When the recoil ejection of C from the surface of 4H-SiC(0001):H, one H per outermost Si atom (19.71 eV C recoil perpendicular to and away from the surface, site 2.10 Å below the outermost atom, 4 C–Si surface bonds, cell area 0.98 nm², 0 K, one run) is calculated with r²SCAN molecular dynamics, the highest force resisting the escape of C from the surface is 8.22 eV/Å, the upward displacement of the C atom at maximum force is 1.78 Å, the angle between the flight direction and the surface normal as the C comes clear is 5 degrees, the lateral kinetic energy of the C atom as it clears the surface is 0.01 eV, the slab KE as C clears the surface is 2.46 eV and the maximum atomic displacement in the slab as the C atom clears the surface is 1.34 Å.